With r2SCAN, we obtain for A-site-ordered perovskite NaCu3V4O12 a Cu atomic magnetic moment μ(Cu) of 0.47 Bohr magnetons, a V atomic magnetic moment μ(V) of -0.50 Bohr magnetons and an O atomic magnetic moment μ(O) of 0.09 Bohr magnetons.
With r²SCAN+rVV10, we obtain for LaMnInTe3 [Cmcm] a mean Bader charge on lanthanum atoms of 1.71 e, a mean Bader charge on manganese atoms of 0.86 e, a mean Bader charge on indium atoms of 0.58 e and a mean Bader charge on tellurium atoms of -1.05 e.